Computed values

Cs6H4S (space group Cmcm) / r²SCAN+rVV10 shifted to the HSE06 gap / refractive index na at 589 nm: 1.87 / refractive index nb at 589 nm: 1.87 / refractive index at 589 nm for light polarized along c: 1.86
Sn(SO4)2 (space group C2/m) / r²SCAN+rVV10 shifted to the HSE06 gap / refractive index nb at 589 nm: 1.60 / RI (λ = 589 nm, ⊥ ab plane): 1.72 / refractive index na at 589 nm: 1.76
RbAg2VBr6 (space group P1) / r²SCAN+U+rVV10 shifted to the HSE06 gap / n(589 nm) nearly ⊥ ab: 1.93 / refractive index at 589 nm in a direction 13° from the a axis: 2.02 / index of refraction at 589 nm along a principal axis tilted 19° from b: 2.13
Ga6GeTe10 (space group C2) / r²SCAN+rVV10 shifted to the HSE06 gap / refractive index at 589 nm in a direction 39° from the a axis: 3.71 / n (λ = 589 nm, E at 39° to c): 3.79 / refractive index nb at 589 nm: 3.81
RbBaAs3 (space group C2/m) / r²SCAN+rVV10 shifted to the HSE06 gap / refractive index at 589 nm in a direction 3° from the a axis: 2.62 / refractive index nb at 589 nm: 3.14 / n(589 nm) nearly ⊥ ab: 3.16
C26H18Br2Cl2CuN4O6S2 (space group P-1) / r²SCAN+rVV10 shifted to the HSE06 gap / refractive index at 589 nm in a direction 33° from the a axis: 1.58 / index of refraction at 589 nm along a principal axis tilted 50° from b: 1.99 / n (λ = 589 nm, E at 22° to c): 2.08
Ca11GaP9 (space group Iba2) / r²SCAN shifted to the HSE06 gap / refractive index na at 589 nm: 3.37 / refractive index nb at 589 nm: 3.43 / refractive index at 589 nm for light polarized along c: 3.44
rhombohedral lithium titanium phosphate / r²SCAN shifted to the HSE06 gap / refractive index perpendicular to the c axis at 589 nm: 1.87 / refractive index at 589 nm for light polarized along c: 1.86
Fe3O2F4 (space group C2/m) / r²SCAN+U shifted to the HSE06 gap / refractive index nb at 589 nm: 1.80 / n(589 nm) nearly ⊥ ab: 2.02 / refractive index at 589 nm in a direction 5° from the a axis: 2.16
Nd3InS6 (space group Pnnm) / r²SCAN shifted to the HSE06 gap / refractive index na at 589 nm: 2.84 / refractive index nb at 589 nm: 2.97 / refractive index at 589 nm for light polarized along c: 2.89
NaB3O5 (sodium triborate) (space group Pna21) / r²SCAN shifted to the HSE06 gap / refractive index na at 589 nm: 1.57 / refractive index nb at 589 nm: 1.60 / refractive index at 589 nm for light polarized along c: 1.56; vs measured: NaB3O5 (phase not stated): refractive index 1.583 (at 589 nm, greatest principal value), refractive index 1.518 (at 589 nm, least principal value)
Tl3CeSb2Se6 (space group C2/m) / r²SCAN+rVV10 shifted to the HSE06 gap / refractive index nb at 589 nm: 3.91 / n (λ = 589 nm, E at 53° to c): 3.98 / refractive index at 589 nm in a direction 35° from the a axis: 4.11
Sr6YSc(BO3)6 (space group R-3) / r²SCAN shifted to the HSE06 gap / refractive index perpendicular to the c axis at 589 nm: 1.73 / refractive index at 589 nm for light polarized along c: 1.74
(NH4)2(N2H6)(SO4)2 (space group P-1) / r²SCAN+rVV10 shifted to the HSE06 gap / n (λ = 589 nm, E at 34° to c): 1.57 / refractive index at 589 nm in a direction 52° from the a axis: 1.58 / index of refraction at 589 nm along a principal axis tilted 29° from b: 1.60
Ba2MnCrO6 (space group C2/m) / r²SCAN+U shifted to the HSE06 gap / index of refraction at 589 nm approximately perpendicular to the bc-plane: 2.09 / refractive index nb at 589 nm: 2.16 / n (λ = 589 nm, E at 8° to c): 2.41
Cd2TeSe (space group I-42d) / r²SCAN+rVV10 shifted to the HSE06 gap / refractive index perpendicular to the c axis at 589 nm: 2.85 / refractive index at 589 nm for light polarized along c: 2.84
NbS2Cl2 (space group C2/m) / r²SCAN+rVV10 shifted to the HSE06 gap / RI (λ = 589 nm, ⊥ ab plane): 2.42 / refractive index na at 589 nm: 2.55 / refractive index nb at 589 nm: 2.75
C14H13NO6 (space group P-1) / r²SCAN+rVV10 shifted to the HSE06 gap / refractive index at 589 nm in a direction 31° from the a axis: 1.65 / index of refraction at 589 nm along a principal axis tilted 22° from b: 1.99 / n (λ = 589 nm, E at 42° to c): 2.02
CsBiCdBr6 (space group P312) / r²SCAN+rVV10 shifted to the HSE06 gap / refractive index perpendicular to the c axis at 589 nm: 2.00 / refractive index at 589 nm for light polarized along c: 1.97
La3InO6 (space group Cmc21) / r²SCAN shifted to the HSE06 gap / refractive index na at 589 nm: 2.01 / refractive index nb at 589 nm: 2.02 / refractive index at 589 nm for light polarized along c: 2.06
Cs2K4Cu2O5 (space group C2/m) / r²SCAN shifted to the HSE06 gap / n (λ = 589 nm, E at 43° to c): 1.72 / refractive index nb at 589 nm: 1.92 / refractive index at 589 nm in a direction 45° from the a axis: 2.27
NpCCl (space group C2/m) / r²SCAN+rVV10 shifted to the HSE06 gap / refractive index nb at 589 nm: 2.68 / n (λ = 589 nm, E at 12° to c): 2.48 / refractive index at 589 nm in a direction 16° from the a axis: 4.20
AuS2O6F2 (space group P-1) / r²SCAN+rVV10 shifted to the HSE06 gap / n (λ = 589 nm, E at 35° to c): 1.58 / index of refraction at 589 nm along a principal axis tilted 53° from b: 1.75 / refractive index at 589 nm in a direction 12° from the a axis: 1.95
Rb2Na2BaBi2 (space group R-3m) / r²SCAN+rVV10 shifted to the HSE06 gap / refractive index perpendicular to the c axis at 589 nm: 3.93 / refractive index at 589 nm for light polarized along c: 3.68